monoclinic HfO₂ in P2₁/c, O self-interstitial next to the O self-interstitial, charge +1, spin 1/2, about C1 symmetry, nucleus: O with 3 Hf at 2.05 to 2.11 Å and 1 O at 2.25 Å, 2.25 Å from the atom with the most spin by r²SCAN on HSE06 geometries => e²qQ/h for ¹⁷O 1.20 MHz, Voronoi spin population of the atom 0.124 electrons
alpha-quartz SiO₂, N-on-O substitution, charge 0, spin 1/2, about C1 symmetry, nucleus: O with 2 Si at 1.61 Å, 2.69 Å from the atom with the most spin, the lower in isotropic coupling's size of 2 such by r²SCAN on HSE06 geometries => e²qQ/h for ¹⁷O -5.07 MHz, Voronoi spin population of the atom 0.005 electrons
sapphire (Al₂O₃), Al vacancy next to a F-on-O substitution, charge -1, spin 1/2, about C1 symmetry, nucleus: O with 4 Al at 1.86 to 2.08 Å, 2.3 Å from the atom with the most spin by r²SCAN on HSE06 geometries => e²qQ/h for ¹⁷O 3.16 MHz, Voronoi spin population of the atom 0.128 electrons
monoclinic ZrO₂ in P2₁/c, Ti-on-Zr substitution, charge +1, spin 1/2, about C1 symmetry, nucleus: O with 3 Zr at 2.04 to 2.17 Å, 2.77 Å from the atom with the most spin by r²SCAN on HSE06 geometries (remark: a lower, rearranged state exists) => e²qQ/h for ¹⁷O 0.95 MHz, Voronoi spin population of the atom 0.047 electrons
bixbyite In₂O₃, Cu-on-In substitution, charge +1, spin 3/2, on the In site with 6 O at a mean 2.18 Å, about C1 symmetry, nucleus: O with 1 Cu at 2.08 Å and 3 In at 2.16 to 2.22 Å, 2.08 Å from the atom with the most spin by r²SCAN on HSE06 geometries (remark: the ground state is unsure) => e²qQ/h for ¹⁷O -2.93 MHz, Voronoi spin population of the atom 0.156 electrons